Formula, Space group, Theory, Remark, Enthalpy of formation [eV/atom]
tetragonal K2CuAuI6, No. 139, DFT (LDA), doubtful: it includes the strain energy of another functional's geometry, -0.9
trigonal CdGeIn2O5, No. 156, DFT (r2SCAN), doubtful: it includes the strain energy of another functional's geometry, -1.3